interstitial O atom in the vicinity of the a-HfO2/a-InGa3Zn2O8 interface, 0.3 Å into the amorphous InGa3Zn2O8 from interface 1, bonded to 1 O + 2 Zn at charge +1, bonded to 2 Hf + 2 Zn at charge -2 by DFT (r2SCAN) (remark: one site in one model; the glass itself may hold the carrier; not converged with the cell's size; the same calculation in HSE06 missed its lab check) => transition level above valence band of amorphous InGa3Zn2O8 (+1/0) 0.84 eV
N on O's site near the interface of amorphous Al2O3 on amorphous InGa3Zn2O8, 5.2 Å into the amorphous Al2O3 from interface 1, at a site bonded to 4 Al by TASK (remark: one site in one model; a metastable level in HSE06; includes a wider rearrangement of the stack; not converged with the cell's size; the same calculation in HSE06 missed its lab check) => transition level above valence band of amorphous InGa3Zn2O8 (+5/+4) 1.07 eV, transition level above valence band of amorphous InGa3Zn2O8 (+2/+1) 0.68 eV